DFT results

Within HSE06 ΔSCF on r2SCAN geometries, the nearest metal to an H on metal at an O vacancy holding one H (charge +1) in amorphous InZnO_x (In/Zn = 1/5) (remark: not checked against measurements; a learned potential made the glass; without the cell's charged background, about 0.2 eV higher per unit of positive charge; some sites include a lasting rearrangement of the glass) is found to have a ΔEB(Zn 2p) relative to the Zn average in the defect-free film (mean of 5 sites where the atom is Zn) of 0.31 eV, a Zn 2p BE shift vs. the defect-free film's Zn mean (lowest of 5 Zn sites) of 0.03 eV and a Zn 2p binding energy minus its mean over Zn atoms in the defect-free film, highest of 5 sites where the atom in question is Zn of 0.53 eV.
the gas-phase dissociative ionization e⁻ + ScCl3(PH3) → ScCl2(PH3) + Cl⁺ + 2 e⁻ was studied in PBE0-D3(BJ)//ωB97X-D3(BJ) (remark: not checked against measurements), where its thermodynamic threshold energy at 0 K equals 18.14 eV.
Within RPBE//r2SCAN+rVV10, the etch step (*O)3SiF + NH3(g) → (*O)2SiF(NH2) + *OH (NH3 breaking the Si-O back bond) on OH-terminated SiO2(101) (α-cristobalite, single silanols, 4.9 OH nm⁻²) (1.63 nm² supercell) (remark: r2SCAN+rVV10 missed its lab check on barriers; a higher saddle may lie on the way) is found to have an Ea (from the adsorbed state) of 1.92 eV, a transition-state energy relative to the separated reactants of 1.45 eV and an Ea,rev of 0.73 eV.
Within r2SCAN+rVV10, wurtzite ZnO with 50% Mg on the cation sublattice ((0001)-oriented film at +2% epitaxial strain, biaxial, one Zn24Mg24O48 special quasirandom structure, uniform switching through the hexagonal layered (h-BN-type) phase) (remark: this method missed its lab check; real films switch at far lower fields) is found to have an intrinsic Ec from the steepest slope of the path (forward) of 10.2 MV/cm and an intrinsic Ec from the steepest slope of the path (backward) of 10.2 MV/cm.
Within PW6B95-D3(BJ)//ωB97X-D3(BJ), the gas-phase abstraction Pt(CH3)2(cod) + Cl → Pt(cyclo[CH2CH2CHCHCH2CHCHCH])(CH3)2 + HCl (cod: 1,5-cyclooctadiene) (remark: the same calculation in ωB97M-V missed its lab check on transition metals' reaction enthalpies) is found to have an enthalpy change of the reaction at 298 K of -65.5 kJ/mol.
perovskite-type SrTiO3 in which yttrium replaces 1 of the strontium atoms and aluminum replaces 1 of the titanium atoms in 8 formula units (one quasirandom arrangement, vanishing stress tensor, sp. gr. P1, pseudocubic directions labeled so that a ≤ b ≤ c) was studied in DFT (PBEsol) (remark: not checked against measurements; the cell is polar, so this may be a frozen ferroelectric's response; omits the quantum motion that keeps real SrTiO3 non-polar; includes local shifts around the defects), where its ionic contribution to the polarization based on formal charges equals 12.4 μC/cm2.
an undercoordinated Si atom with three Si neighbours near the interface of a HfO2/SiO2 stack on Si(001) (0.4 Å into the Si from interface 1, the upper (001) face of Si against SiO2, total charge +1, reaction: Si-H → bare Si + H in a nearby bond) was studied in HSE06 hybrid DFT (remark: one path at one site in one model; the products have a lower arrangement; this method missed its lab check), where its Ea,rev equals 0.64 eV.
Within r2SCAN+rVV10, the reaction Si-O + NH3 → Si-NH2 + H-O of one molecule with one Si-O bond in organosilicate glass (SiCOH) with CH2 as a quarter of its bridges (modelled as Si32C16O48H32) (at one 1.64 Å bond picked as typical, with the attacked Si bonded to 2 O and 2 C, and the leaving O to 2 Si at an angle of 131° to the bond) (remark: this method missed its lab check on reaction energies; the glass is a bond-switching model; other bonds change too) is found to have an energy of the product minus that of the free molecule plus the empty glass of 1.42 eV.